The (110) surface plane of MgMnSc2 (P4/mmm, #123) (8.9 Å thick) was studied in PBEsol, where its E_vac − EF equals 3.54 eV. Within rMS-RPBEl, the (001) surface plane of AuHf (P4/nmm, #129) (18.8 Å thick) is found to have an E_vac − EF of 3.95 eV. Within r2SCAN, a (0001) film of Ti6Al2O (about 9 Å thick (on the ordered crystal's own axes), with Zr for the outermost Ti) (remark: doubtful) is found to have an E_vac − EF of 4.17 eV. Within HSEsol+SOC, the (11-20) surface plane of BaGeRhSr (R3m, #160) (4.3 Å thick) is found to have an E_vac − EF of 2.56 eV. Within AM05, the (110) surface plane of Pt4V (I4/m, #87) (8.7 Å thick) is found to have an E_vac − EF of 4.76 eV. The (001) surface plane of Cr4S8Sn (F-43m, #216) (5.0 Å thick) was studied in LDA, where its E_vac − EF equals 5.22 eV. Within LDA, the (10-10) surface plane of Mg2NiSi (P6_3/mmc, #194) (10.6 Å thick) is found to have an E_vac − EF of 3.69 eV. Within HSE06, the (110) surface of Ir2PtNiAl4 (P4mm) (10.4 Å film) is found to have an E_vac − EF of 5.02 eV. The (11-20) surface plane of Pt3Si6Ti (P3m1, #156) (3.8 Å thick) was studied in r2SCAN, where its E_vac − EF equals 4.77 eV. The (10-10) surface plane of Rh3Zn2Zr (P-3m1, #164) (3.8 Å thick) was studied in r2SCAN, where its E_vac − EF equals 4.07 eV. Within HSE06, the (11-20) surface plane of CoNiPt2 (R-3m, #166) (6.7 Å thick) is found to have an E_vac − EF of 4.58 eV. The (110) surface plane of Ag3Al3Cu (I4mm, #107) (6.3 Å thick) was studied in HSE06, where its E_vac − EF equals 4.38 eV. The (10-10) surface plane of CoPd2Sc4Zn (R-3m, #166) (5.3 Å thick) was studied in AM05, where its E_vac − EF equals 2.76 eV. Within LDA, the (110) surface plane of AuRu2Y3 (P4/mmm, #123) (9.6 Å thick) is found to have an E_vac − EF of 3.33 eV. The (10-10) surface plane of Bi2Mg6Rh (P-62m, #189) (7.0 Å thick) was studied in PBEsol (remark: doubtful), where its E_vac − EF equals 3.86 eV. Within PBEsol, the (100) surface plane of Ba4OZn (Cmcm, #63) (10.2 Å thick) is found to have an E_vac − EF of 2.28 eV. Within r2SCAN, a (11-20) slab of Au4MgYZn2 (roughly 9 Å in thickness, outermost Au sites occupied by Ag) is found to have an E_vac − EF of 4.01 eV. The (110) surface plane of NiSbTi (F-43m, #216) (6.2 Å thick) was studied in v2-sregTM, where its E_vac − EF equals 4.36 eV. A (0001) slab of Cu3Sn (~8 Å thick) was studied in r2SCAN (remark: doubtful: the k-mesh, or the interpolation on it, may be too coarse), where its E_vac − EF equals 4.58 eV. Within PBEsol, the (010) surface of HfTiV2O8 (Cmmm) (9.9 Å film) is found to have an E_vac − EF of 5.03 eV. Within r2SCAN+D3(BJ), a sheet of Ta2Mo3S10 (Cm) (2 layers) is found to have an E_vac − EF of 6.06 eV. Within HSE06, the (110) surface of Hf4MnRh3 (P4/mmm) (4.5 Å film) (remark: doubtful) is found to have an E_vac − EF of 3.90 eV. Within BEEF-vdW, a (001) slab of BaNiSi (approximately 8 Å thick, indexed in the unit cell of the ordered structure) is found to have an E_vac − EF of 4.19 eV. Within vdW-DF3-opt1, the (010) surface plane of GeO4Rh (Cmmm, #65) (12.6 Å thick) is found to have an E_vac − EF of 6.91 eV.